Relaxed structures from a DFT study of (CH3)3CNH2 adsorbed on Ir(111) precovered with 3.1 acac per nm²

They can include metastable forms and reference structures, such as a clean host or a free molecule. Learned potentials proposed many of the starting structures, and made any amorphous part.

A slab (C29H46Ir150NO10), relaxed in rev-vdW-DF2 with the first 100 atoms held:
236
Lattice="13.643 0 0 -6.8215 11.8152 0 0 0 32.5" pbc="T T F"
Ir 1.364 0.788 6
Ir 4.093 0.788 6
Ir 6.821 0.788 6
Ir 9.55 0.788 6
Ir 12.279 0.788 6
Ir 0 3.151 6
Ir 2.729 3.151 6
Ir 5.457 3.151 6
Ir 8.186 3.151 6
Ir 10.914 3.151 6
Ir -1.364 5.514 6
Ir 1.364 5.514 6
Ir 4.093 5.514 6
Ir 6.822 5.514 6
Ir 9.55 5.514 6
Ir -2.729 7.877 6
Ir 0 7.877 6
Ir 2.729 7.877 6
Ir 5.457 7.877 6
Ir 8.186 7.877 6
Ir -4.093 10.24 6
Ir -1.364 10.24 6
Ir 1.364 10.24 6
Ir 4.093 10.24 6
Ir 6.822 10.24 6
Ir 0 0 8.228
Ir 2.729 0 8.228
Ir 5.457 0 8.228
Ir 8.186 0 8.228
Ir 10.914 0 8.228
Ir -1.364 2.363 8.228
Ir 1.364 2.363 8.228
Ir 4.093 2.363 8.228
Ir 6.822 2.363 8.228
Ir 9.55 2.363 8.228
Ir -2.729 4.726 8.228
Ir 0 4.726 8.228
Ir 2.729 4.726 8.228
Ir 5.457 4.726 8.228
Ir 8.186 4.726 8.228
Ir -4.093 7.089 8.228
Ir -1.364 7.089 8.228
Ir 1.364 7.089 8.228
Ir 4.093 7.089 8.228
Ir 6.821 7.089 8.228
Ir -5.457 9.452 8.228
Ir -2.729 9.452 8.228
Ir 0 9.452 8.228
Ir 2.729 9.452 8.228
Ir 5.457 9.452 8.228
Ir 0 1.575 10.456
Ir 2.729 1.575 10.456
Ir 5.457 1.575 10.456
Ir 8.186 1.575 10.456
Ir 10.914 1.575 10.456
Ir -1.364 3.938 10.456
Ir 1.364 3.938 10.456
Ir 4.093 3.938 10.456
Ir 6.822 3.938 10.456
Ir 9.55 3.938 10.456
Ir -2.729 6.301 10.456
Ir 0 6.301 10.456
Ir 2.729 6.301 10.456
Ir 5.457 6.301 10.456
Ir 8.186 6.301 10.456
Ir -4.093 8.665 10.456
Ir -1.364 8.665 10.456
Ir 1.364 8.665 10.456
Ir 4.093 8.665 10.456
Ir 6.821 8.665 10.456
Ir -5.457 11.027 10.456
Ir -2.729 11.027 10.456
Ir 0 11.027 10.456
Ir 2.729 11.027 10.456
Ir 5.457 11.027 10.456
Ir 1.364 0.788 12.684
Ir 4.093 0.788 12.684
Ir 6.821 0.788 12.684
Ir 9.55 0.788 12.684
Ir 12.279 0.788 12.684
Ir 0 3.151 12.684
Ir 2.729 3.151 12.684
Ir 5.457 3.151 12.684
Ir 8.186 3.151 12.684
Ir 10.914 3.151 12.684
Ir -1.364 5.514 12.684
Ir 1.364 5.514 12.684
Ir 4.093 5.514 12.684
Ir 6.822 5.514 12.684
Ir 9.55 5.514 12.684
Ir -2.729 7.877 12.684
Ir 0 7.877 12.684
Ir 2.729 7.877 12.684
Ir 5.457 7.877 12.684
Ir 8.186 7.877 12.684
Ir -4.093 10.24 12.684
Ir -1.364 10.24 12.684
Ir 1.364 10.24 12.684
Ir 4.093 10.24 12.684
Ir 6.822 10.24 12.684
Ir 5.459 0.019 14.896
Ir 8.197 0.011 14.903
Ir 10.904 0.008 14.925
Ir 1.343 2.354 14.883
Ir 4.095 2.372 14.905
Ir 6.816 2.373 14.928
Ir 9.552 2.358 14.908
Ir 12.274 2.354 14.905
Ir -2.718 4.744 14.914
Ir 0.008 4.74 14.894
Ir 2.728 4.727 14.909
Ir 5.453 4.724 14.904
Ir 8.177 4.726 14.892
Ir -4.083 7.103 14.91
Ir -1.361 7.09 14.933
Ir 1.36 7.089 14.898
Ir 4.069 7.088 14.926
Ir 6.819 7.123 14.912
Ir -2.732 9.442 14.903
Ir -0.014 9.444 14.898
Ir 5.431 9.44 14.94
Ir 2.723 9.466 14.922
Ir 8.176 9.463 14.947
Ir -4.113 11.807 14.886
Ir 6.809 11.809 14.9
Ir 2.724 1.575 17.033
Ir 8.178 6.282 17.048
Ir -0.021 11.016 17.036
Ir -2.711 11.055 17.042
Ir 5.458 1.545 17.131
Ir 8.189 1.581 17.137
Ir 10.943 1.603 17.099
Ir -1.327 3.928 17.072
Ir 1.344 3.884 17.055
Ir 4.1 3.914 17.149
Ir 6.856 3.954 17.11
Ir 9.561 3.974 17.055
Ir 2.745 6.217 17.09
Ir -2.695 6.267 17.143
Ir 5.481 6.317 17.052
Ir -4.085 8.647 17.145
Ir 4.056 8.63 17.133
Ir -1.35 8.667 17.103
Ir 1.346 8.682 17.101
Ir 6.812 8.656 17.143
Ir 2.725 11.04 17.113
Ir 5.449 11.022 17.091
Ir -5.389 11.054 17.101
Ir 0.007 1.531 17.235
Ir 0.055 6.298 17.215
O 2.261 6.034 19.063
C 1.043 6.696 19.144
C 1.341 8.225 19.137
C 5.784 11.229 19.14
O -5.507 11.564 19.091
C 0.12 0.455 19.151
O 3.747 8.6 19.248
O 6.658 8.954 19.249
C 8.357 1.533 19.312
O 5.21 1.593 19.294
O 10.753 1.774 19.255
C 4.234 3.793 19.299
O 6.618 4.19 19.275
O -2.981 6.321 19.29
C -3.938 8.534 19.285
O -1.56 8.942 19.26
O 2.437 11.116 19.277
C 9.612 2.263 19.546
C 5.441 4.623 19.522
C -2.731 9.342 19.564
H 4.89 11.634 19.638
C 8.392 0.124 19.701
H 7.501 2.065 19.736
H 3.349 4.275 19.732
H 0.529 8.746 19.66
H -4.814 9.005 19.741
C 4.44 2.437 19.822
C -3.748 7.169 19.806
C 2.634 8.504 19.82
C 6.207 9.975 19.823
H 6.049 6.631 20.036
H 0.916 2.211 20.126
H -0.004 5.098 20.143
H 8.655 4.076 20.198
H 10.461 4.114 20.214
H 4.287 6.304 20.203
H -2.122 11.3 20.188
C 0.114 1.475 20.28
H -0.845 2.01 20.305
C 5.293 5.886 20.323
C 0.205 6.168 20.295
H 0.008 10.621 20.34
C 9.569 3.5 20.392
H -0.748 6.709 20.363
C -2.872 10.544 20.447
H -3.879 10.972 20.363
H 8.179 6.47 20.839
C 0.611 11.446 20.751
H 2.864 1.473 20.865
H 6.764 0.427 21.099
C 3.767 2.057 21.111
C 9.199 6.812 21.09
H 0.76 6.285 21.246
H 0.28 0.968 21.253
C 2.665 8.608 21.323
C 6.17 9.927 21.321
H 5.441 5.621 21.391
H 9.551 3.188 21.454
H -2.703 10.22 21.494
H 9.72 5.996 21.605
H 3.105 9.575 21.614
H 1.185 11.039 21.6
H 4.424 1.411 21.711
H 3.462 2.938 21.689
H 9.101 7.688 21.748
H 3.312 7.812 21.725
H 6.236 8.89 21.68
H 5.273 10.429 21.713
H 7.044 10.489 21.697
H 11.277 0.995 21.819
H 1.663 8.511 21.759
H 9.699 0.715 22.143
N 10.65 0.469 22.439
H 11.35 2.958 23.433
H 13.014 1.006 23.609
C 10.851 0.872 23.847
H 9.625 2.679 23.793
C 10.651 2.382 24.061
H 5.611 11.216 24.123
C 12.28 0.483 24.242
H 8.809 0.342 24.394
H 3.16 10.823 24.549
C 9.84 0.089 24.69
H 10.821 2.667 25.111
H 12.482 0.754 25.288
H 9.951 0.324 25.758

A slab (C29H46Ir150NO10), relaxed in rev-vdW-DF2 with the first 100 atoms held:
236
Lattice="13.643 0 0 -6.8215 11.8152 0 0 0 32.5" pbc="T T F"
Ir 1.364 0.788 6
Ir 4.093 0.788 6
Ir 6.821 0.788 6
Ir 9.55 0.788 6
Ir 12.279 0.788 6
Ir 0 3.151 6
Ir 2.729 3.151 6
Ir 5.457 3.151 6
Ir 8.186 3.151 6
Ir 10.914 3.151 6
Ir -1.364 5.514 6
Ir 1.364 5.514 6
Ir 4.093 5.514 6
Ir 6.822 5.514 6
Ir 9.55 5.514 6
Ir -2.729 7.877 6
Ir 0 7.877 6
Ir 2.729 7.877 6
Ir 5.457 7.877 6
Ir 8.186 7.877 6
Ir -4.093 10.24 6
Ir -1.364 10.24 6
Ir 1.364 10.24 6
Ir 4.093 10.24 6
Ir 6.822 10.24 6
Ir 0 0 8.228
Ir 2.729 0 8.228
Ir 5.457 0 8.228
Ir 8.186 0 8.228
Ir 10.914 0 8.228
Ir -1.364 2.363 8.228
Ir 1.364 2.363 8.228
Ir 4.093 2.363 8.228
Ir 6.822 2.363 8.228
Ir 9.55 2.363 8.228
Ir -2.729 4.726 8.228
Ir 0 4.726 8.228
Ir 2.729 4.726 8.228
Ir 5.457 4.726 8.228
Ir 8.186 4.726 8.228
Ir -4.093 7.089 8.228
Ir -1.364 7.089 8.228
Ir 1.364 7.089 8.228
Ir 4.093 7.089 8.228
Ir 6.821 7.089 8.228
Ir -5.457 9.452 8.228
Ir -2.729 9.452 8.228
Ir 0 9.452 8.228
Ir 2.729 9.452 8.228
Ir 5.457 9.452 8.228
Ir 0 1.575 10.456
Ir 2.729 1.575 10.456
Ir 5.457 1.575 10.456
Ir 8.186 1.575 10.456
Ir 10.914 1.575 10.456
Ir -1.364 3.938 10.456
Ir 1.364 3.938 10.456
Ir 4.093 3.938 10.456
Ir 6.822 3.938 10.456
Ir 9.55 3.938 10.456
Ir -2.729 6.301 10.456
Ir 0 6.301 10.456
Ir 2.729 6.301 10.456
Ir 5.457 6.301 10.456
Ir 8.186 6.301 10.456
Ir -4.093 8.665 10.456
Ir -1.364 8.665 10.456
Ir 1.364 8.665 10.456
Ir 4.093 8.665 10.456
Ir 6.821 8.665 10.456
Ir -5.457 11.027 10.456
Ir -2.729 11.027 10.456
Ir 0 11.027 10.456
Ir 2.729 11.027 10.456
Ir 5.457 11.027 10.456
Ir 1.364 0.788 12.684
Ir 4.093 0.788 12.684
Ir 6.821 0.788 12.684
Ir 9.55 0.788 12.684
Ir 12.279 0.788 12.684
Ir 0 3.151 12.684
Ir 2.729 3.151 12.684
Ir 5.457 3.151 12.684
Ir 8.186 3.151 12.684
Ir 10.914 3.151 12.684
Ir -1.364 5.514 12.684
Ir 1.364 5.514 12.684
Ir 4.093 5.514 12.684
Ir 6.822 5.514 12.684
Ir 9.55 5.514 12.684
Ir -2.729 7.877 12.684
Ir 0 7.877 12.684
Ir 2.729 7.877 12.684
Ir 5.457 7.877 12.684
Ir 8.186 7.877 12.684
Ir -4.093 10.24 12.684
Ir -1.364 10.24 12.684
Ir 1.364 10.24 12.684
Ir 4.093 10.24 12.684
Ir 6.822 10.24 12.684
Ir 2.725 0.007 14.892
Ir 5.442 0.038 14.921
Ir 8.178 0.013 14.897
Ir -1.338 2.365 14.928
Ir 1.36 2.376 14.914
Ir 4.097 2.359 14.912
Ir 6.836 2.374 14.949
Ir 9.55 2.374 14.923
Ir -2.719 4.72 14.939
Ir 0.003 4.737 14.904
Ir 2.718 4.733 14.93
Ir 5.454 4.723 14.906
Ir 8.186 4.728 14.925
Ir -1.379 7.088 14.897
Ir 1.364 7.122 14.93
Ir 4.083 7.063 14.925
Ir 6.811 7.062 14.912
Ir 9.551 7.08 14.893
Ir 5.455 9.442 14.899
Ir -2.732 9.481 14.878
Ir -0.005 9.469 14.883
Ir 2.719 9.462 14.933
Ir 8.18 9.455 14.88
Ir 4.099 11.809 14.92
Ir 6.817 11.794 14.945
Ir -4.08 8.677 17.02
Ir -1.398 8.695 17.03
Ir -0.022 1.541 17.107
Ir 2.711 1.565 17.077
Ir 5.463 1.596 17.111
Ir 10.938 1.614 17.052
Ir 1.378 3.902 17.087
Ir 4.095 3.927 17.082
Ir 9.594 3.923 17.133
Ir 6.89 3.954 17.106
Ir -2.7 6.318 17.099
Ir 2.719 6.324 17.123
Ir 8.22 6.347 17.133
Ir -0.009 6.36 17.087
Ir 4.122 8.613 17.063
Ir 6.8 8.62 17.059
Ir 1.341 8.717 17.124
Ir -5.479 10.927 17.086
Ir -0.052 11.027 17.084
Ir 2.775 11.031 17.066
Ir 8.219 1.501 17.217
Ir -1.286 3.973 17.247
Ir -2.779 11.042 17.237
Ir 5.443 10.956 17.204
Ir 5.465 6.242 17.275
O 2.65 11.463 19.05
C 8.331 0.432 19.134
C 2.632 1.181 19.119
O 1.013 3.884 19.087
C 4.417 4.084 19.127
O 6.728 4.386 19.139
C 0.012 6.01 19.139
O -4.965 10.749 19.066
C 0.294 11.275 19.125
C -3.797 11.486 19.141
O 0.227 1.369 19.216
O 5.491 1.903 19.215
O 9.346 4.045 19.237
C -0.246 4.479 19.158
C 5.529 5.167 19.17
C 8.5 6.328 19.234
O 2.41 6.382 19.232
O -2.783 6.729 19.222
O 1.075 8.978 19.255
N 5.253 11.135 19.376
H 4.329 11.61 19.401
H 4.304 8.511 19.468
H 12.788 0.031 19.585
H 3.505 4.417 19.648
H -0.538 11.771 19.629
H 3.367 1.75 19.689
H -0.795 6.548 19.653
H 7.648 6.81 19.716
C -3.915 7.01 19.7
C 1.342 1.405 19.791
C 4.992 2.89 19.808
C 8.654 4.936 19.802
C 1.303 6.291 19.809
H 6.857 8.972 19.765
C 0.584 9.997 19.804
H -2.477 10.097 20.148
H -1.326 2.913 20.207
H 3.155 9.633 20.232
C 8.425 1.35 20.336
H 9.347 1.942 20.273
C -1.099 3.981 20.316
H -2.045 4.537 20.34
C -2.949 11.07 20.333
H 7.57 2.034 20.364
C 5.382 6.059 20.39
H 4.35 6.423 20.408
H 6.039 6.931 20.384
C 4.124 9.145 20.359
H -4.446 8.882 20.502
C 5.228 10.171 20.537
H -2.165 11.811 20.522
C 6.582 9.502 20.695
C -3.988 7.945 20.862
H 7.372 10.24 20.89
H 4.093 8.484 21.24
H -3.579 10.989 21.241
H 8.443 0.751 21.269
C 1.343 1.63 21.276
C 5.027 2.848 21.316
H -0.571 4.137 21.278
C 8.478 4.76 21.293
H 5.562 5.49 21.321
C 1.336 6.369 21.312
H -2.986 8.16 21.255
C 0.305 9.867 21.282
H -0.494 9.124 21.439
H 1.848 2.589 21.471
H 8.239 3.717 21.53
H 6.547 8.785 21.53
H 0.323 1.681 21.674
H 5.055 1.813 21.681
H 4.169 3.382 21.748
H 5.942 3.355 21.66
H 1.446 5.339 21.697
H 7.711 5.429 21.699
H 0.399 6.774 21.716
H 2.194 6.962 21.656
H 9.007 7.547 21.657
H -0.007 10.82 21.726
H 3.946 11.526 21.679
H 1.918 0.843 21.789
H 9.441 4.995 21.779
H 1.206 9.495 21.793
C 4.919 11.021 21.784
H 5.694 11.786 21.946
H 4.883 10.38 22.678

A slab (C29H46Ir150NO10), relaxed in rev-vdW-DF2 with the first 100 atoms held:
236
Lattice="13.643 0 0 -6.8215 11.8152 0 0 0 32.5" pbc="T T F"
Ir 1.364 0.788 6
Ir 4.093 0.788 6
Ir 6.821 0.788 6
Ir 9.55 0.788 6
Ir 12.279 0.788 6
Ir 0 3.151 6
Ir 2.729 3.151 6
Ir 5.457 3.151 6
Ir 8.186 3.151 6
Ir 10.914 3.151 6
Ir -1.364 5.514 6
Ir 1.364 5.514 6
Ir 4.093 5.514 6
Ir 6.822 5.514 6
Ir 9.55 5.514 6
Ir -2.729 7.877 6
Ir 0 7.877 6
Ir 2.729 7.877 6
Ir 5.457 7.877 6
Ir 8.186 7.877 6
Ir -4.093 10.24 6
Ir -1.364 10.24 6
Ir 1.364 10.24 6
Ir 4.093 10.24 6
Ir 6.822 10.24 6
Ir 0 0 8.228
Ir 2.729 0 8.228
Ir 5.457 0 8.228
Ir 8.186 0 8.228
Ir 10.914 0 8.228
Ir -1.364 2.363 8.228
Ir 1.364 2.363 8.228
Ir 4.093 2.363 8.228
Ir 6.822 2.363 8.228
Ir 9.55 2.363 8.228
Ir -2.729 4.726 8.228
Ir 0 4.726 8.228
Ir 2.729 4.726 8.228
Ir 5.457 4.726 8.228
Ir 8.186 4.726 8.228
Ir -4.093 7.089 8.228
Ir -1.364 7.089 8.228
Ir 1.364 7.089 8.228
Ir 4.093 7.089 8.228
Ir 6.821 7.089 8.228
Ir -5.457 9.452 8.228
Ir -2.729 9.452 8.228
Ir 0 9.452 8.228
Ir 2.729 9.452 8.228
Ir 5.457 9.452 8.228
Ir 0 1.575 10.456
Ir 2.729 1.575 10.456
Ir 5.457 1.575 10.456
Ir 8.186 1.575 10.456
Ir 10.914 1.575 10.456
Ir -1.364 3.938 10.456
Ir 1.364 3.938 10.456
Ir 4.093 3.938 10.456
Ir 6.822 3.938 10.456
Ir 9.55 3.938 10.456
Ir -2.729 6.301 10.456
Ir 0 6.301 10.456
Ir 2.729 6.301 10.456
Ir 5.457 6.301 10.456
Ir 8.186 6.301 10.456
Ir -4.093 8.665 10.456
Ir -1.364 8.665 10.456
Ir 1.364 8.665 10.456
Ir 4.093 8.665 10.456
Ir 6.821 8.665 10.456
Ir -5.457 11.027 10.456
Ir -2.729 11.027 10.456
Ir 0 11.027 10.456
Ir 2.729 11.027 10.456
Ir 5.457 11.027 10.456
Ir 1.364 0.788 12.684
Ir 4.093 0.788 12.684
Ir 6.821 0.788 12.684
Ir 9.55 0.788 12.684
Ir 12.279 0.788 12.684
Ir 0 3.151 12.684
Ir 2.729 3.151 12.684
Ir 5.457 3.151 12.684
Ir 8.186 3.151 12.684
Ir 10.914 3.151 12.684
Ir -1.364 5.514 12.684
Ir 1.364 5.514 12.684
Ir 4.093 5.514 12.684
Ir 6.822 5.514 12.684
Ir 9.55 5.514 12.684
Ir -2.729 7.877 12.684
Ir 0 7.877 12.684
Ir 2.729 7.877 12.684
Ir 5.457 7.877 12.684
Ir 8.186 7.877 12.684
Ir -4.093 10.24 12.684
Ir -1.364 10.24 12.684
Ir 1.364 10.24 12.684
Ir 4.093 10.24 12.684
Ir 6.822 10.24 12.684
Ir 5.459 0.019 14.896
Ir 8.197 0.011 14.903
Ir 10.905 0.008 14.925
Ir 1.343 2.354 14.883
Ir 4.095 2.372 14.905
Ir 6.816 2.373 14.928
Ir 9.552 2.358 14.908
Ir 12.274 2.354 14.905
Ir -2.718 4.744 14.914
Ir 0.008 4.74 14.895
Ir 2.728 4.727 14.909
Ir 5.454 4.724 14.904
Ir 8.177 4.726 14.892
Ir -4.083 7.103 14.91
Ir -1.361 7.09 14.933
Ir 1.36 7.088 14.898
Ir 4.069 7.088 14.926
Ir 6.819 7.123 14.912
Ir -2.732 9.442 14.903
Ir -0.014 9.444 14.898
Ir 5.431 9.44 14.94
Ir 2.723 9.466 14.922
Ir 8.176 9.463 14.947
Ir -4.113 11.807 14.886
Ir 6.809 11.809 14.9
Ir 2.724 1.575 17.032
Ir 8.178 6.282 17.048
Ir -0.021 11.016 17.036
Ir -2.711 11.055 17.041
Ir 5.458 1.545 17.131
Ir 8.189 1.581 17.137
Ir 10.942 1.603 17.099
Ir -1.327 3.928 17.072
Ir 1.344 3.884 17.055
Ir 4.101 3.913 17.149
Ir 6.856 3.954 17.11
Ir 9.561 3.974 17.055
Ir 2.745 6.217 17.09
Ir -2.695 6.267 17.143
Ir 5.481 6.317 17.052
Ir -4.085 8.647 17.145
Ir 4.056 8.63 17.132
Ir -1.35 8.667 17.103
Ir 1.345 8.682 17.101
Ir 6.812 8.656 17.143
Ir 2.725 11.039 17.113
Ir 5.449 11.021 17.091
Ir -5.388 11.054 17.101
Ir 0.007 1.531 17.236
Ir 0.056 6.298 17.215
O 2.26 6.033 19.062
C 1.043 6.696 19.143
C 1.342 8.225 19.137
C 5.784 11.227 19.14
O -5.506 11.564 19.091
C 0.12 0.454 19.152
O 3.747 8.599 19.248
O 6.659 8.952 19.248
C 8.357 1.532 19.312
O 5.21 1.592 19.294
O 10.753 1.774 19.254
C 4.233 3.791 19.299
O 6.617 4.189 19.276
O -2.982 6.319 19.291
C -3.939 8.532 19.285
O -1.561 8.941 19.261
O 2.437 11.115 19.276
C 9.613 2.261 19.547
C 5.44 4.621 19.523
C -2.732 9.34 19.566
H 4.891 11.631 19.639
C 8.391 0.122 19.699
H 7.501 2.064 19.736
H 3.348 4.272 19.732
H 0.53 8.746 19.661
H -4.815 9.003 19.741
C 4.439 2.435 19.821
C -3.75 7.167 19.806
C 2.635 8.502 19.82
C 6.21 9.973 19.823
H 6.045 6.631 20.035
H 0.915 2.208 20.13
H -0.005 5.097 20.142
H 8.653 4.068 20.213
H 10.458 4.115 20.212
H 4.284 6.301 20.202
H -2.128 11.3 20.187
C 0.112 1.472 20.283
H -0.846 2.007 20.306
C 5.291 5.885 20.323
C 0.204 6.167 20.294
H -0.008 10.629 20.319
C 9.571 3.496 20.397
H -0.748 6.708 20.363
C -2.874 10.542 20.449
H -3.883 10.966 20.368
C 0.604 11.441 20.742
H 8.177 6.46 20.832
H 2.865 1.466 20.862
H 6.766 0.424 21.101
C 3.765 2.053 21.109
C 9.194 6.808 21.087
H 0.76 6.284 21.246
H 0.277 0.964 21.256
C 2.666 8.605 21.323
C 6.177 9.926 21.321
H 5.439 5.622 21.391
H 9.567 3.18 21.458
H -2.7 10.218 21.495
H 9.717 5.995 21.605
H 3.107 9.572 21.614
H 1.173 11.014 21.584
H 4.423 1.41 21.711
H 3.455 2.934 21.685
H 9.088 7.684 21.743
H 3.315 7.809 21.724
H 6.252 8.89 21.68
H 5.276 10.421 21.713
H 7.047 10.497 21.694
H 11.277 0.995 21.831
H 1.665 8.507 21.759
H 9.697 0.676 22.102
N 10.643 0.44 22.418
H 11.245 2.916 23.507
H 12.961 1.007 23.659
C 10.798 0.804 23.842
H 9.52 2.576 23.807
C 10.547 2.3 24.096
H 5.593 11.187 24.115
H 8.76 0.198 24.322
C 12.228 0.445 24.26
H 3.146 10.709 24.464
C 2.969 11.781 24.634
H 10.679 2.557 25.159
H 12.398 0.692 25.318
H 9.869 0.169 25.712

A slab (C29H46Ir150NO10), relaxed in rev-vdW-DF2 with the first 100 atoms held:
236
Lattice="13.643 0 0 -6.8215 11.8152 0 0 0 32.5" pbc="T T F"
Ir 1.364 0.788 6
Ir 4.093 0.788 6
Ir 6.821 0.788 6
Ir 9.55 0.788 6
Ir 12.279 0.788 6
Ir 0 3.151 6
Ir 2.729 3.151 6
Ir 5.457 3.151 6
Ir 8.186 3.151 6
Ir 10.914 3.151 6
Ir -1.364 5.514 6
Ir 1.364 5.514 6
Ir 4.093 5.514 6
Ir 6.822 5.514 6
Ir 9.55 5.514 6
Ir -2.729 7.877 6
Ir 0 7.877 6
Ir 2.729 7.877 6
Ir 5.457 7.877 6
Ir 8.186 7.877 6
Ir -4.093 10.24 6
Ir -1.364 10.24 6
Ir 1.364 10.24 6
Ir 4.093 10.24 6
Ir 6.822 10.24 6
Ir 0 0 8.228
Ir 2.729 0 8.228
Ir 5.457 0 8.228
Ir 8.186 0 8.228
Ir 10.914 0 8.228
Ir -1.364 2.363 8.228
Ir 1.364 2.363 8.228
Ir 4.093 2.363 8.228
Ir 6.822 2.363 8.228
Ir 9.55 2.363 8.228
Ir -2.729 4.726 8.228
Ir 0 4.726 8.228
Ir 2.729 4.726 8.228
Ir 5.457 4.726 8.228
Ir 8.186 4.726 8.228
Ir -4.093 7.089 8.228
Ir -1.364 7.089 8.228
Ir 1.364 7.089 8.228
Ir 4.093 7.089 8.228
Ir 6.821 7.089 8.228
Ir -5.457 9.452 8.228
Ir -2.729 9.452 8.228
Ir 0 9.452 8.228
Ir 2.729 9.452 8.228
Ir 5.457 9.452 8.228
Ir 0 1.575 10.456
Ir 2.729 1.575 10.456
Ir 5.457 1.575 10.456
Ir 8.186 1.575 10.456
Ir 10.914 1.575 10.456
Ir -1.364 3.938 10.456
Ir 1.364 3.938 10.456
Ir 4.093 3.938 10.456
Ir 6.822 3.938 10.456
Ir 9.55 3.938 10.456
Ir -2.729 6.301 10.456
Ir 0 6.301 10.456
Ir 2.729 6.301 10.456
Ir 5.457 6.301 10.456
Ir 8.186 6.301 10.456
Ir -4.093 8.665 10.456
Ir -1.364 8.665 10.456
Ir 1.364 8.665 10.456
Ir 4.093 8.665 10.456
Ir 6.821 8.665 10.456
Ir -5.457 11.027 10.456
Ir -2.729 11.027 10.456
Ir 0 11.027 10.456
Ir 2.729 11.027 10.456
Ir 5.457 11.027 10.456
Ir 1.364 0.788 12.684
Ir 4.093 0.788 12.684
Ir 6.821 0.788 12.684
Ir 9.55 0.788 12.684
Ir 12.279 0.788 12.684
Ir 0 3.151 12.684
Ir 2.729 3.151 12.684
Ir 5.457 3.151 12.684
Ir 8.186 3.151 12.684
Ir 10.914 3.151 12.684
Ir -1.364 5.514 12.684
Ir 1.364 5.514 12.684
Ir 4.093 5.514 12.684
Ir 6.822 5.514 12.684
Ir 9.55 5.514 12.684
Ir -2.729 7.877 12.684
Ir 0 7.877 12.684
Ir 2.729 7.877 12.684
Ir 5.457 7.877 12.684
Ir 8.186 7.877 12.684
Ir -4.093 10.24 12.684
Ir -1.364 10.24 12.684
Ir 1.364 10.24 12.684
Ir 4.093 10.24 12.684
Ir 6.822 10.24 12.684
Ir 5.461 0.019 14.894
Ir 8.195 0.01 14.902
Ir 10.903 0.008 14.924
Ir 1.344 2.355 14.883
Ir 4.097 2.372 14.907
Ir 6.817 2.375 14.928
Ir 9.551 2.357 14.906
Ir 12.274 2.355 14.905
Ir -2.72 4.743 14.912
Ir 0.009 4.738 14.893
Ir 2.731 4.726 14.913
Ir 5.453 4.723 14.907
Ir 8.177 4.725 14.894
Ir -4.084 7.103 14.908
Ir -1.362 7.088 14.928
Ir 1.361 7.088 14.896
Ir 4.066 7.086 14.928
Ir 6.818 7.125 14.915
Ir -2.733 9.441 14.906
Ir -0.016 9.444 14.9
Ir 5.429 9.441 14.939
Ir 2.722 9.466 14.92
Ir 8.174 9.464 14.945
Ir -4.113 11.808 14.886
Ir 6.809 11.81 14.9
Ir 2.726 1.574 17.033
Ir 8.174 6.283 17.049
Ir -0.02 11.016 17.041
Ir -2.708 11.056 17.038
Ir 5.464 1.545 17.125
Ir 8.195 1.581 17.137
Ir 10.941 1.606 17.098
Ir -1.327 3.928 17.072
Ir 1.345 3.884 17.056
Ir 6.858 3.955 17.118
Ir 9.559 3.974 17.054
Ir 2.744 6.214 17.101
Ir -2.694 6.264 17.136
Ir 5.479 6.32 17.051
Ir 4.054 8.631 17.131
Ir -4.089 8.651 17.138
Ir -1.355 8.661 17.102
Ir 1.345 8.683 17.096
Ir 6.809 8.659 17.149
Ir 2.727 11.04 17.111
Ir 5.449 11.027 17.09
Ir -5.388 11.053 17.099
Ir 0.013 1.533 17.235
Ir 4.102 3.912 17.165
Ir 0.053 6.299 17.2
O 2.224 6.025 19.079
C 1.009 6.701 19.131
C 1.329 8.226 19.129
C 5.78 11.256 19.138
O -5.5 11.555 19.088
C 0.138 0.463 19.151
O 10.786 1.828 19.232
O 3.738 8.588 19.246
O 5.249 1.556 19.27
C 8.392 1.564 19.293
C 4.224 3.729 19.311
O 6.603 4.182 19.295
O -3.035 6.308 19.288
C -3.95 8.537 19.306
O -1.56 8.856 19.259
O 6.638 8.978 19.267
O 2.442 11.126 19.28
C 5.413 4.586 19.534
C 9.657 2.242 19.635
H 0.523 8.763 19.649
C -2.716 9.284 19.574
H 4.9 11.69 19.634
C 8.418 0.151 19.707
H 7.541 2.092 19.731
C -3.904 7.127 19.705
H -4.814 9.052 19.733
C 4.48 2.378 19.831
H 3.335 4.184 19.763
C 2.624 8.482 19.811
C 6.17 9.999 19.826
H 5.959 6.621 20.014
H 0.962 2.198 20.132
H -0.026 5.104 20.139
C 0.116 6.191 20.248
H 4.205 6.242 20.165
H -0.866 6.678 20.212
H -2.017 11.213 20.164
C 0.15 1.474 20.289
H -0.804 2.015 20.331
H 8.158 5.836 20.322
C 5.223 5.861 20.306
H -3.793 10.983 20.332
H 10.368 4.109 20.405
C -2.809 10.506 20.433
C 9.659 3.315 20.682
H 8.656 3.732 20.826
C 8.777 6.64 20.753
H 0.397 10.502 20.751
C 0.696 11.554 20.839
H 6.631 0.381 20.873
H 2.924 1.483 20.944
C 3.881 1.994 21.149
H 8.127 7.443 21.117
H 0.576 6.393 21.234
H 0.317 0.958 21.257
C 2.65 8.589 21.316
C 6.085 9.95 21.326
H 5.363 5.616 21.379
H -2.669 10.195 21.488
H 9.999 2.866 21.635
H 9.347 6.207 21.591
H 2.809 9.645 21.584
H 4.529 1.279 21.675
H 3.496 8.013 21.719
H 6.065 8.913 21.687
H 5.208 10.503 21.691
H 6.982 10.451 21.733
H 3.662 2.878 21.766
H 1.707 8.253 21.766
H 1.248 11.684 21.789
H 2.656 5.629 22
H 1.604 4.39 22.138
N 2.484 4.759 22.512
H 1.357 6.955 23.815
H 0.242 5.57 23.922
H 3.875 6.579 23.932
C 2.355 5.016 23.959
H 4.514 4.937 24.207
H 1.185 3.204 24.265
C 1.198 5.975 24.29
H 2.944 2.975 24.428
C 3.681 5.617 24.435
C 2.114 3.664 24.639
H 1.105 6.136 25.376
H 3.663 5.803 25.519
H 2.019 3.781 25.728
